Simulation summary

MS-B86bl run on tetragonal Pd₉AgBi₂ (P4/mmm) finished: near-Fermi-level density of states (DOS, window half-width ≈ 0.4 eV) = 0.659 states/eV per atom
OFR2 run on hexagonal MgCu₂In (P6₃/mmc) finished: near-Fermi-level density of states (DOS, window half-width ≈ 0.4 eV) = 0.292 states/eV per atom
hybrid DFT (HSE06) run on trigonal Pd₂₅Ge₉ (P3̄), Sb(Ge) defect (8-fold site), on 1 of 9 sublattice sites finished: near-Fermi-level density of states (DOS, window half-width ≈ 0.4 eV) = 0.315 states/eV per atom
DFT (r2SCAN) run on orthorhombic TaMoCo₅Pt (Amm2), Zr(Ta) defect, 25% Zr substitution finished: near-Fermi-level density of states (DOS, window half-width ≈ 0.4 eV) = 0.681 states/eV per atom, spin polarisation near the Fermi level = -13.01 %, net magnetic moment of the simulation cell (spin only) = 14.2 μB, largest atomic spin magnetic moment = 1.109 μB
DFT (PBEsol) run on cubic ZrNbCo₄ (F4̄3m), Ta(Zr) defect, on 1 of 4 sublattice sites finished: near-Fermi-level density of states (DOS, window half-width ≈ 0.4 eV) = 1.387 states/eV per atom, spin polarisation near the Fermi level = -7.81 %, net magnetic moment of the simulation cell (spin only) = 4.139 μB, largest atomic spin magnetic moment = 0.306 μB
SCAN+rVV10 run on 2H-tantalum disulphide, P(S) defect, on 1 of 16 sublattice sites (remark: doubtful: the cells may differ in a second way, such as a distortion that only some of them made, so their differences needn't come from the stated change) finished: near-Fermi-level density of states (DOS, window half-width ≈ 0.4 eV) = 0.581 states/eV per atom
DFT (PBEsol) run on tetragonal ZnNi₂Se₄ (I4₁/amd) finished: near-Fermi-level density of states (DOS, window half-width ≈ 0.4 eV) = 0.598 states/eV per atom
hybrid DFT (HSE06) run on orthorhombic Nb₅B₂As (Fmmm), V(Nb)⁰ defect (3-fold site), calculated in a cell of 32 atoms finished: near-Fermi-level density of states (DOS, window half-width ≈ 0.4 eV) = 0.289 states/eV per atom